PET-MAD-S 1.6 (machine-learned potential) gives MoPt2-type VPt₂ (remark: without LO-TO splitting) a top zone-centre optical mode of 222 cm⁻¹.

DFT (r2SCAN) gives monoclinic Ra₄SO₃ (space group C2/m) a heat of formation of -2.37 eV/atom.

hybrid DFT (HSE06) gives monoclinic AgCNS a calculated minimum direct energy gap of 3.832 eV.

revTPSS predicts that cubic IrPtSi (space group F-43m) has a cell volume per atom of 14.8 Å³ per atom.